Simulation summary

Ca2Zn2As2Te (R-3m), interstitial H
functional: r2SCAN, against HSE06's band edges
formation energy of interstitial H⁺ with the Fermi level at the valence band maximum: 1.17 eV

CdAs2 (I4122), interstitial H
functional: r2SCAN+rVV10, against HSE06's band edges
formation energy of interstitial H⁺ with the Fermi level at the valence band maximum: 0.75 eV

Nb2TeSe3I4 (Cm, No. 8), interstitial hydrogen
functional: the study of a defect (r2SCAN+rVV10, against HSE06's band edges)
formation energy of interstitial H⁺ with the Fermi level at the valence band maximum: 1.23 eV
formation energy of the defect with the Fermi level at mid-gap, under growth conditions that favour it: 1.84 eV

Cu2HgGeSeS3 (Cm, No. 8), interstitial hydrogen
functional: r2SCAN, against HSE06's band edges
formation energy of interstitial H⁺ with the Fermi level at the valence band maximum: 0.87 eV

Mg12TeS11 (Pmmm, No. 47), interstitial hydrogen
functional: r2SCAN, against HSE06's band edges
formation energy of interstitial H⁺ with the Fermi level at the valence band maximum: 1.26 eV

ordered Hg0.5Cd0.5Te (R3m, No. 160), interstitial hydrogen
functional: r2SCAN+rVV10, against HSE06's band edges
formation energy of interstitial H⁺ with the Fermi level at the valence band maximum: 1.05 eV

calcium lead oxide (Ca3PbO) (P6_3/mmc, No. 194), interstitial hydrogen
functional: r2SCAN, against HSE06's band edges
formation energy of interstitial H⁺ with the Fermi level at the valence band maximum: 1.31 eV

BaAgTeF (P4/mmm, No. 123), interstitial hydrogen
functional: the study of a defect (r2SCAN+rVV10, against HSE06's band edges)
formation energy of interstitial H⁺ with the Fermi level at the valence band maximum: 1.12 eV
formation energy of the defect with the Fermi level at mid-gap, under growth conditions that favour it: 1.50 eV